Calculated properties

Within r²SCAN, quaternary Heusler MnCoRhSn is found to have a bulk modulus of 168 GPa.